Calculated properties

At the r²SCAN level, monoclinic (P21/c) HfO2 with Sc on 12.5% of the cation sites and Mo on 6.25% of the cation sites (stress-free, one quasi-random Hf26Sc4Mo2O64 cell) (remark: not checked against measurements) shows a mean optical dielectric constant of 4.82.
According to PBEsol ΔSCF on r²SCAN+rVV10 geometries, an O atom (in CO; bonded to C; O-C 1.21 Å) of the adsorbed product of the step Co(C5H5)(CO)* → Co(C5H5)* + CO* (earlier: CoCp(CO)2 dissociates at its bond to CO) on bare Al(111) (coverage 0.91 per nm²) (remark: not checked against measurements; the product may have lower forms) has a ΔEB(O 1s) + Φ(adsorbate-free surface), relative to gaseous (C5H5)Co(CO)2, O bonded to C of -4.63 eV.
At the PBEsol ΔSCF on r²SCAN+rVV10 geometries level, a surface Mg atom (bonded to 5 O, and to Al of the adsorbate; 0.1 Å below the adsorbate-free surface's top heavy atom; one of 2 alike) beside the adsorbed product of the step AlMe3 → AlMe2* + Me* on clean MgO(100) surface (coverage 0.71 per nm²) (remark: its lab check passed, but had no case like this; the product may have lower forms) shows a Mg 2p3/2 binding energy shift relative to the substrate peak of 0.43 eV.
According to HSE, an N dangling bond (backed by two Si) with S in place of the N near the interface of Si3N4 on the polar faces of GaN (2.5 Å into the amorphous Si3N4 from interface 2, the N face, (000-1), of GaN against Si3N4) (remark: one site in one model; not checked against measurements) has a passivation reaction energy (negative if exothermic) exchanging atoms with orthorhombic S8 and N2 molecules (Fermi level at mid-gap of GaN) of -1.39 eV.
At the HSE level, Al on Si's site next to interstitial H in α-quartz SiO2 (P3221) (net spin 0 μB at charge 0 and 1 μB at charge -1) (remark: one charge is never the lowest (negative U); one vibration describes it poorly; such values missed their lab check) shows a Huang–Rhys factor in charge state 0, starting from the geometry of charge state -1 of 55, an accepting-mode phonon energy ħΩ for charge state 0, along the 0/-1 configuration coordinate of 105 meV and an accepting-mode phonon energy ħΩ for charge state -1, along the 0/-1 configuration coordinate of 36 meV.
At the r²SCAN level, Zr substituting for Ni at the Σ5 (310)[001] symmetric tilt grain boundary in CsCl-type NiAl (one Zr atom per 0.52 nm² of boundary, pulled along its normal at 0 K with the lateral lattice held, 112-site bicrystal 5.7 Å across at its narrowest with boundaries 13 Å apart, strain counted from the clean bicrystal's length, tension positive) (remark: not fully relaxed) shows a normal traction at 16.5% strain of 12.3 GPa, a normal traction at 18% strain of 12.1 GPa and a normal traction at 27% strain of 12.6 GPa.
At the level of a mean-field microkinetic model on rev-vdW-DF2 (worse than guessing on published processes), Cu thermal ALD process [CuI]3/(CH3)3CNH2 on Cu(111) (doses: 10 Pa for 2 s then 100 Pa for 10 s, with 5 s purges) (remark: this model missed its lab check; growth may be false or begin too cold, as the functionals may put it too far downhill; no growth of Cu) shows a net GPC (Cu, 200 °C) of 0.00 atoms/nm² and a net GPC (Cu, 300 °C) of 0.14 atoms/nm².
At the HISS level, interstitial H near the interface of Al2O3 on Ge(001) (0.7 Å into the amorphous Al2O3 from interface 1, the upper (001) face of Ge against Al2O3, bonded to 1 O at charge +1, bonded to 1 O at charge -1) (remark: one site in one model; one charge is only metastable; includes a wider rearrangement of the stack; the H stays a proton, with its electrons on the stack's own atoms; its depth differs with its charge; the same calculation in HSE06 missed its lab check) shows a +1/0 CTL with respect to the VBM of Ge of 2.25 eV and a 0/-1 CTL with respect to the VBM of Ge of -1.09 eV.
At the r²SCAN level, a Zn atom (bonded to 4 O; 3.71 Å from the defect) at an O vacancy with one H 3.2 Å away (charge -1; as H on metal; the missing O was bonded to 4 Zn; the metals nearest to the vacant site are Zn at 1.5 Å, Zn at 1.6 Å, Zn at 2.0 Å, Zn at 2.7 Å and Zn at 3.2 Å) in a-InZnO (In:Zn = 1:3) (remark: such values missed their lab check; a learned potential made the glass; it may ionize in a larger cell; metals trap two of the electrons, and in HSE06 such forms are almost never as stable as charge +1) shows a C_Q (e²qQ/h) of ⁶⁷Zn of -15.6 MHz and a η (EFG) of 0.59.
At the HSE level, an Os dopant on a Ga site (OsGa) in β-Ga2O3 (charge +2, spin 3/2, on the Ga site with 6 O at a mean 2.00 Å, about Cs symmetry, nucleus: Ga with 6 O at 1.90 to 2.19 Å, 3.14 Å from the atom with the most spin, mean of 2 alike) (remark: the isotropic part lacks core polarization) shows a ⁶⁹Ga isotropic hyperfine coupling of 28.9 MHz and an axial hyperfine coupling constant b of ⁶⁹Ga (with A∥ = a + 2b) of 1.65 MHz.
At the PBEsol on HSE06 geometries level, a N dopant on an O site next to an interstitial H atom (N_O–H_i) in A-type La2O3 (charge +1, spin 1/2, on the O site with 6 La at a mean 2.73 Å, about C1 symmetry, nucleus: La with 6 O at 2.28 to 2.69 Å, 1 H at 2.52 Å and 1 N at 2.91 Å, 2.91 Å from the atom with the most spin) (remark: this charge is never the stable one; another electronic state than HSE06's) shows a local spin population from Voronoi analysis of 0.003 electrons.
According to transition-state theory with Eckart tunneling on ωB97M-V//ωB97X-D3(BJ), PtHCl(CO)2 + SiH4 → PtH2(CO)2 + SiH3Cl (gas-phase ligand exchange) (remark: not checked against measurements) has a log10 of the high-pressure-limit rate constant (cm³ molecule⁻¹ s⁻¹) at 100 °C of -22.9, a log10 of the high-pressure-limit rate constant (cm³ molecule⁻¹ s⁻¹) at 200 °C of -21.0, a log10 of the high-pressure-limit rate constant (cm³ molecule⁻¹ s⁻¹) at 300 °C of -19.6 and a log10 of the high-pressure-limit rate constant (cm³ molecule⁻¹ s⁻¹) at 400 °C of -18.7.
At the r²SCAN-D4/SMD//B3LYP-D4 level, the breaking of the Si-O bond in a cluster model of SiO2, Si(OSiH3)2(OH)-OSiH3, by H3PO4 with H3O⁺ participation in the aqueous phase (3 further explicit waters, etchant at 1 mol/L, its parts already together, associative path) (remark: this method missed its lab check) shows a relative Gibbs energy of the pre-reactive complex (25 °C, separated reactants as zero) of 30.8 kJ mol⁻¹, a Gibbs energy of activation Δ‡G for TS1 measured from the isolated reactants (formation of the Si-O bond, 25 °C) of 63.5 kJ mol⁻¹, a G_rel of the 1st intermediate (adduct, T = 25 °C, referenced to separated reactants) of 54.6 kJ mol⁻¹, a relative Gibbs energy of TS2 (hydrogen transfer, 25 °C, separated reactants as zero) of 73.8 kJ mol⁻¹, a G_rel of intermediate 2 (adduct, 25 °C, reference: reactants at infinite separation) of 74.0 kJ mol⁻¹ and a relative Gibbs energy of intermediate 3 (adduct, 25 °C, separated reactants = 0) of 73.5 kJ mol⁻¹.
According to transition-state theory with Eckart tunneling on r²SCAN-D4//ωB97X-D3(BJ), the gas-phase abstraction Ti(CH3)2Cp2 + NH2 → Ti(CH2)(CH3)Cp2 + NH3 (remark: not checked against measurements) has a log10 of the high-pressure-limit rate constant (cm³ molecule⁻¹ s⁻¹) at 100 °C of -12.8, a log10 of the high-pressure-limit rate constant (cm³ molecule⁻¹ s⁻¹) at 200 °C of -12.8, a log10 of the high-pressure-limit rate constant (cm³ molecule⁻¹ s⁻¹) at 300 °C of -12.8 and a log10 of the high-pressure-limit rate constant (cm³ molecule⁻¹ s⁻¹) at 400 °C of -12.8.
At the TASK level, a Si vacancy near the interface of SiO2 on Si0.75Ge0.25(001) strained to Si (3.5 Å into the Si0.75Ge0.25 from interface 1, at a site bonded to 1 Ge + 3 Si) (remark: one site in one model; a nearby site is lower; a lower state of another sort isn't counted; includes a wider rearrangement of the stack; not converged with the cell's size; the same calculation in HSE06 missed its lab check) shows a defect transition level (0/-1) above EV of Si0.75Ge0.25 of 0.31 eV and a defect transition level (-1/-2) above EV of Si0.75Ge0.25 of 0.38 eV.
At the r²SCAN level, a Zr dopant on a Hf site next to an interstitial F atom (Zr_Hf–F_i) in monoclinic HfO2 (charge -1) (remark: such values missed their lab check, which had only other elements) shows a defect-induced change in the 4f binding energy of one hafnium atom 2.8 Å from the center of the defect (initial-state model, relative to the perfect crystal) of -0.02 eV, a defect-induced change in the 4f binding energy of one hafnium atom 3.2 Å from the center of the defect (initial-state model, relative to the perfect crystal) of -0.13 eV, a defect-induced change in the 4f binding energy of one hafnium atom 3.6 Å from the center of the defect (initial-state model, relative to the perfect crystal) of -0.27 eV and a defect-induced change in the 4f binding energy of one hafnium atom 5.4 Å from the center of the defect (initial-state model, relative to the perfect crystal) of -0.28 eV.
At the transition-state theory on RPBE with r²SCAN+rVV10's prefactor level, a single Cu adatom at a densely packed step edge of Au(100) (remark: the same calculation in r2SCAN+rVV10 missed its lab check on barriers) shows a hop-over (roll-over) step-descent rate per path at 25 °C of 0.47 s⁻¹, a hop-over (roll-over) step-descent rate per path at 100 °C of 190 s⁻¹, a hop-over (roll-over) step-descent rate per path at 250 °C of 170000 s⁻¹ and a hop-over (roll-over) step-descent rate per path at 400 °C of 7.7e+06 s⁻¹.
At the r²SCAN level, an O atom (bonded to 1 In and 2 Zn; to 1 In and 3 Zn without the defect; 3.24 Å from the defect) at an O vacancy (charge 0; the missing O was bonded to 3 In and 1 Zn; nearest metals In at 2.2 Å, In at 2.3 Å, Zn at 2.4 Å, Zn at 3.2 Å and Zn at 3.2 Å) in amorphous In-Ga-Zn-O (In:Ga:Zn = 2:1:3) (remark: such values missed their lab check; a learned potential made the glass; it may ionize in a larger cell; includes a lasting rearrangement of the glass) shows a ¹⁷O NMR quadrupolar coupling parameter C_Q of -1.97 MHz and a η (EFG) of 0.89.
At the rev-vdW-DF2 level, an isolated Ti adatom on the bare GaAs(110) surface (remark: the same calculation in r2SCAN+rVV10 missed its lab check on barriers; the search for paths was incomplete; the adatom is metastable, as it's lower once it enters or rearranges the surface; it may sink or react before it hops; a saddle lies slightly off the traced path; it lies within the top layers, so is no ordinary adatom; assumes that the spin changes freely along the path; functionals disagree on its spin) shows a hopping barrier along the easiest diffusion direction of 0.833 eV.
At the G0W0@ωB97X-D3(BJ)//ωB97X-D3(BJ) level, gaseous In(CF3)3 (name: tris(trifluoromethyl)indium) shows a binding energy of occupied level 1 counted down from the HOMO, degenerate levels counted once of 11.4 eV.
According to r²SCAN+rVV10, the band of the antisymmetric W-F stretch of F bonded to Ru and W (one mode per cell) at the reacting site after the step WF5* → WF4* + F* (earlier: WF6 dissociates at its bond to F) on adsorbate-free Ru(0001) (1.0 nm² cell) (remark: not checked against measurements; the product may have lower forms) has a per-cell infrared absorption intensity for light polarized normal to the surface of 0.0 km/mol.
At the r²SCAN+rVV10 level, a single W atom adsorbed on a pseudomorphic Pd bilayer on Mo(110) (remark: not checked against measurements; a lower site may have been missed; the adatom is metastable, as it's lower once it enters or rearranges the surface; it may sink or react before it hops; the adatom is partly embedded, or the surface buckles under it; probably depends on the cell's size; the added element's arrangement is assumed) shows an Ea (exchange mechanism, adatom with surface atom) of 0.177 eV.
At the rev-vdW-DF2 level, an ordered monolayer of the sulfonic acid C6H6O3S (R-SO3H → RSO3* + ½ H2, R = phenyl) on bare Co(0001) (3.17 molecules per nm², 1 per cell) (remark: not checked against measurements) shows a SAM formation energy per molecule vs the unfunctionalized surface and gas-phase precursor (negative if exothermic) of -1.58 eV, a grafting energy per unit area from the vapour onto the ungrafted surface (negative = favourable) of -5.0 eV/nm² and a substrate workfunction (WF) before SAM deposition of 5.23 eV.
According to r²SCAN, an intact O2 molecule in the interstitial space of amorphous In–Ga–Zn oxide (In/Ga/Zn = 5/1/6) (at a site beside a void where it rests at charge 0 as a triplet O2 molecule, with O bonded to no metal, and O bonded to Zn at 2.32 Å, Fermi level at the conduction band minimum, against O2 gas) (remark: a learned potential made the glass; not checked against measurements, and a related check on crystals missed; without dispersion; one site in one model) has a formation energy in charge state -1 of 0.38 eV.
According to RPBE//rev-vdW-DF2, the reaction Al(N(CH3)2)* → Al* + N(CH3)2* on Al/Rh-terminated RhAl(110) precovered with 5.9 P per nm² (1.01 nm² cell) (remark: the surface itself rearranges; the barrier may be too high, as the path starts above the reactants' lowest state) has an energy barrier for the surface reaction from the adsorbed initial state of 1.18 eV and an Ea of the reverse step, with the products adsorbed apart as the reference of 0.19 eV.
According to PBEsol (partly with r²SCAN force constants) + T-matrix and Boltzmann transport, a Cr substitutional (CrGe) in Ge (neutral, 2 unpaired electrons, 1e20 defects/cm³) (remark: the same calculation in r2SCAN missed its lab check; leaves out scattering by the defect's spin or reorientation; from a small supercell, whose images affect the defect strongly; the host's gap nearly or wholly closes in this functional; sensitive to a small gap between the defect's levels) has a lattice thermal conductivity at room temperature with defect scattering from the mass difference only of 48.8 W m⁻¹ K⁻¹ and a lattice thermal conductivity κL at room temperature including only the force-constant perturbation of the defect of 30.0 W m⁻¹ K⁻¹.
According to ωB97X-D3(BJ), gaseous W(NH2)4Cl2 has a magnitude of the dipole moment of 6.18 D.
According to LAK on r²SCAN geometries, an O atom (bonded to 2 In and 1 Ga at 1.85 to 2.19 Å) in amorphous In-Ga-Zn-O (In:Ga:Zn = 3:2:1) (defect-free, quenched sample 4) (remark: such values missed their lab check; a learned potential made the glass) has a ¹⁷O NMR quadrupolar coupling parameter C_Q of 4.16 MHz.
According to r²SCAN on HSE06 geometries, a Ca dopant on a Ga site next to a Cd dopant on a Ga site (CaGa–CdGa) in GaN (charge +1, spin 3/2, about C1 symmetry, nucleus: Cd with 4 N at 2.12 to 2.17 Å, part of the defect, 4.01 Å from the atom with the most spin) (remark: a state with opposed spins is lower; the ground state is unsure) has a local spin population from Voronoi analysis of 0.060 electrons.
According to HSE, an interstitial Mg atom (Mg_i) in Si (charge +1, spin 1/2, about Td symmetry, nucleus: Si with 4 Si at 2.35 to 2.36 Å, 7.09 Å from the atom with the most spin, mean of 12 alike) (remark: probably depends on the cell's size; sensitive to the k-mesh; the isotropic part lacks core polarization) has a ²⁹Si HFC Axx (principal value of smallest magnitude) of -1.91 MHz, a median-magnitude eigenvalue of A(²⁹Si) of -2.04 MHz and a silicon-29 hyperfine interaction along the principal axis of strongest coupling of -2.71 MHz.
At the LAK on r²SCAN geometries level, the F-43m phase of GaAs with P-for-As substitution at 6.25% of the As positions (doping level 1.4×10²¹ cm⁻³) (periodic array of neutral dopants, at the undoped r2SCAN lattice, no spin-orbit coupling) (remark: the same calculation in HSE06 missed its lab check) shows a computed energy gap change due to doping, between the band edges of host character of 0.021 eV.
According to HSE, a Ge dopant on a Te site (GeTe) in ordered Mg0.75Cd0.25Te (P-43m, cubic) (an ordered alloy) has a shortest Ge–Mg bond length, q = -2 of 2.52 Å and a Ge dopant offset from the lattice site at q = -2 of 0.26 Å.